DFT results

HSE06 run on Cu2AgF6 (space group P21/c) finished: max. abs. magnetic moment per Cu atom (within atomic spheres) = 0.81 μ_B, max. abs. magnetic moment per Ag atom (within atomic spheres) = 0.62 μ_B
HSE06 run on Mn5CaBr12 (space group C2/m) finished: max. abs. magnetic moment per Mn atom (within atomic spheres) = 4.58 μ_B
HSE06 run on AuAg3F12 (space group P-1) finished: max. abs. magnetic moment per Ag atom (within atomic spheres) = 0.57 μ_B
HSE06 run on WCrBa2O6 (space group I4/mmm) finished: max. abs. magnetic moment per Cr atom (within atomic spheres) = 3.07 μ_B
HSE06 run on PdAg3F6 (space group P21/c) finished: max. abs. magnetic moment per Pd atom (within atomic spheres) = 0.63 μ_B, max. abs. magnetic moment per F atom (within atomic spheres) = 0.10 μ_B
HSE06 run on Rb2CaNiBr6 (space group Fm-3m) finished: max. abs. magnetic moment per Ni atom (within atomic spheres) = 1.67 μ_B
HSE06 run on Sn2CrTlCl8 (space group P-1) finished: max. abs. magnetic moment per Cr atom (within atomic spheres) = 2.75 μ_B
HSE06 run on OsCa3N3 (space group P63/m) finished: max. abs. magnetic moment per Os atom (within atomic spheres) = 0.64 μ_B, max. abs. magnetic moment per N atom (within atomic spheres) = 0.16 μ_B
HSE06 run on Co3Na2Cl8 (space group R-3m) finished: max. abs. magnetic moment per Co atom (within atomic spheres) = 2.70 μ_B, max. abs. magnetic moment per Cl atom (within atomic spheres) = 0.10 μ_B
HSE06 run on NiMg31O32 (space group Pm-3m) finished: max. abs. magnetic moment per Ni atom (within atomic spheres) = 1.71 μ_B
HSE06 run on Ta2MoSe2S4 (space group P3m1) finished: max. abs. magnetic moment per Ta atom (within atomic spheres) = 0.38 μ_B
HSE06 run on NbO2 (space group P21/c) finished: max. abs. magnetic moment per Nb atom (within atomic spheres) = 0.40 μ_B
HSE06 run on MnP3O9 (space group Pccn) finished: max. abs. magnetic moment per Mn atom (within atomic spheres) = 3.34 μ_B
HSE06 run on WK3Br2Cl6 (space group C2/m) finished: max. abs. magnetic moment per W atom (within atomic spheres) = 0.61 μ_B
HSE06 run on Ni3OF5 (space group P1) finished: max. abs. magnetic moment per Ni atom (within atomic spheres) = 1.83 μ_B, max. abs. magnetic moment per O atom (within atomic spheres) = 0.82 μ_B
HSE06 run on CrAmO4 (space group I41/amd) finished: max. abs. magnetic moment per Am atom (within atomic spheres) = 5.42 μ_B, max. abs. magnetic moment per Cr atom (within atomic spheres) = 0.88 μ_B